{"formula": "orthorhombic Cd3 S2 Te1", "sg": "Fdd2", "case": "antisite tellurium on the sulfur sublattice, lattice site 8a (0 0 0.14), growth environment most favourable for its incorporation", "xc": "r2SCAN+rVV10 with HSE06 band edges", "formation energy E_f of the defect with charge +2 for a Fermi level at the top of the valence band [eV]": 1.05, "formation energy E_f of the defect with charge 0 for a Fermi level at the top of the valence band [eV]": 0.06}